Calculated properties

Calculations on the reaction Ir(MeCp)(chd)(g) → Ir(s) + chd(g) + 17/18 cyclo[C(CH2)CHCHCHCH](g) + 1/3 CH4(g) (chd: 1,3-cyclohexadiene) with optB88-vdW//rev-vdW-DF2 (remark: this method missed its lab check, putting depositions too far uphill) yield a ΔE_rxn (electronic) of 0.26 eV, a Gibbs free energy change at 200 °C for gaseous reactants and products each at 1 bar of -0.90 eV, a Gibbs free energy change at 300 °C for gaseous reactants and products each at 1 bar of -1.12 eV and a Gibbs free energy change at 400 °C for gaseous reactants and products each at 1 bar of -1.33 eV. With r2SCAN+rVV10//rev-vdW-DF2, we obtain for the reaction TaCl5(g) + 2 SiCl4(g) + 13/2 H2(g) → TaSi2(s) + 13 HCl(g) (remark: this method missed its lab check, putting depositions too far uphill) a ΔE_rxn (electronic) of 9.00 eV, a Gibbs free energy change at 200 °C for gaseous reactants and products each at 1 bar of 6.38 eV, a Gibbs free energy change at 300 °C for gaseous reactants and products each at 1 bar of 5.82 eV and a Gibbs free energy change at 400 °C for gaseous reactants and products each at 1 bar of 5.28 eV. With r2SCAN+rVV10//rev-vdW-DF2, we obtain for the reaction 1/3 [CuCl]3(g) → Cu(s) + 1/2 Cl2(g) (remark: this method missed its lab check, putting depositions too far uphill) a ΔE_rxn (electronic) of 0.62 eV, a Gibbs free energy change at 200 °C for gaseous reactants and products each at 1 bar of 0.58 eV, a Gibbs free energy change at 300 °C for gaseous reactants and products each at 1 bar of 0.58 eV and a Gibbs free energy change at 400 °C for gaseous reactants and products each at 1 bar of 0.57 eV. Calculations on the reaction NiCp(NO)(g) + AlH(CH3)2(g) → NiAl(s) + CpH(g) + HCN(g) + CO(g) + 5/2 H2(g) with r2SCAN+rVV10//rev-vdW-DF2 (remark: this method missed its lab check, putting depositions too far uphill) yield a ΔE_rxn (electronic) of -0.27 eV, a Gibbs free energy change at 200 °C for gaseous reactants and products each at 1 bar of -2.68 eV, a Gibbs free energy change at 300 °C for gaseous reactants and products each at 1 bar of -3.10 eV and a Gibbs free energy change at 400 °C for gaseous reactants and products each at 1 bar of -3.52 eV. Calculations on the reaction NiCp2(g) + 6 SiH2Cl2(g) → NiSi2(s) + 2 CpH(g) + 4 SiHCl3(g) + 3 H2(g) with RPBE//rev-vdW-DF2 (remark: this method missed its lab check, putting depositions too far uphill) yield a ΔE_rxn (electronic) of -1.93 eV, a Gibbs free energy change at 200 °C for gaseous reactants and products each at 1 bar of -2.74 eV, a Gibbs free energy change at 300 °C for gaseous reactants and products each at 1 bar of -2.90 eV and a Gibbs free energy change at 400 °C for gaseous reactants and products each at 1 bar of -3.07 eV. Calculations on the reaction Mo((CH3)3CN)2Cl2(g) + 1/3 O3(g) → Mo(s) + 2 CH3C(CH3)NH(g) + 1/2 C2H4(g) + CO(g) + 2 HCl(g) with rev-vdW-DF2 (remark: this method missed its lab check, putting depositions too far uphill) yield a ΔE_rxn (electronic) of 1.99 eV, a Gibbs free energy change at 200 °C for gaseous reactants and products each at 1 bar of -1.50 eV, a Gibbs free energy change at 300 °C for gaseous reactants and products each at 1 bar of -2.15 eV and a Gibbs free energy change at 400 °C for gaseous reactants and products each at 1 bar of -2.79 eV. Calculations on the reaction Al(CH3CH(CH2)CH3)3(g) + Rh(acac)(CO)2(g) → RhAl(s) + CH3CCC(CH3)O(g) + 3 CH3C(CH2)CH3(g) + 2 CO(g) + H2(g) + H2O(g) (acac: acetylacetonate) with optB88-vdW//rev-vdW-DF2 (remark: this method missed its lab check, putting depositions too far uphill) yield a ΔE_rxn (electronic) of 3.33 eV, a Gibbs free energy change at 200 °C for gaseous reactants and products each at 1 bar of -1.67 eV, a Gibbs free energy change at 300 °C for gaseous reactants and products each at 1 bar of -2.60 eV and a Gibbs free energy change at 400 °C for gaseous reactants and products each at 1 bar of -3.52 eV. With optB88-vdW//rev-vdW-DF2, we obtain for the reaction 2 TaI5(g) + 11 Al(CH3)3(g) → Ta2Al(s) + 10 Al(CH3)2I(g) + 13 CH3(g) (remark: this method missed its lab check, putting depositions too far uphill) a ΔE_rxn (electronic) of 18.70 eV, a Gibbs free energy change at 200 °C for gaseous reactants and products each at 1 bar of 10.70 eV, a Gibbs free energy change at 300 °C for gaseous reactants and products each at 1 bar of 9.26 eV and a Gibbs free energy change at 400 °C for gaseous reactants and products each at 1 bar of 7.83 eV.